When the reaction SiHCl₃* → SiCl₃* + H* on Si-terminated MnP-type RhSi(011) (axes b < a < c) precovered with 7.6 Cl per nm² (in-plane cell area 1.58 nm²) is calculated with RPBE//rev-vdW-DF2 (remark: the layer rearranges into a higher form than its reference, and a lower one may exist), the energy of the transition state relative to the gas-phase reactant is 2.78 eV.

When the short-circuited Mo(110)/Pca2_1-ZrO₂(001)/Mo(110) heterostructure (8 cation planes thick, bcc Mo strained to fit the film, abrupt single-domain model, polarization counted from cubic fluorite, with 1/2 O removed for each outermost cation at its top interface, polarized toward the top interface) is calculated with RPBE on r2SCAN+rVV10 geometries (remark: not checked against measurements), the shift of the top interface's electron barrier from the stoichiometric interface's is -0.32 eV.

We ran DFT-PBEsol on NbSi₂ in P6₂22 (C40 crystal, stretched in the [0001] direction, cell otherwise free to relax) (remark: past the first instability in r2SCAN) and found that its true tensile stress (at 17.5% tensile strain) is 36.8 GPa, its true tensile stress (at 20% tensile strain) is 36.9 GPa and its true tensile stress (at 22.5% tensile strain) is 35.7 GPa.

When a surface O atom (bonded to 2 H and Ta; donating an H bond to Cl; 2.0 Å below the adsorbate-free surface's top heavy atom) beside the adsorbed product of the step O-H* + TaCl5 → O-TaCl4* + HCl on a-Ta₂O₅ functionalized with OH at 4.7 groups/nm² (surface concentration Γ = 0.79 nm⁻²) is calculated with PBEsol ΔSCF on r2SCAN+rVV10 geometries (remark: its lab check passed, but had no case like this; one small patch, and a learned potential made the glass; the surface is metastable, as it has a lower form; the product may have lower forms), the core-level O 1s binding energy (from the vacuum level of the adsorbate-free surface, calibrated to one measured line) is 538.42 eV and the core-level O 1s binding-energy shift (relative to the substrate's own line) is 3.08 eV.